{"formula": "MgSnVF₆", "sg": "P-31c, trigonal", "xc": "HSE", "optical dielectric constant": 2.56, "refractive index (RI)": 1.60, "refractive index anisotropy (Δn)": 0.013, "R (below Eg)": 0.053, "high-frequency polarizability α∞ [Å³ per formula unit]": 10.3}
{"formula": "MnScInF6", "sg": "P312", "xc": "HSE", "optical dielectric constant": 2.42, "refractive index (RI)": 1.55, "refractive index anisotropy (Δn)": 0.010, "R (below Eg)": 0.047, "high-frequency polarizability α∞ [Å³ per formula unit]": 12.0}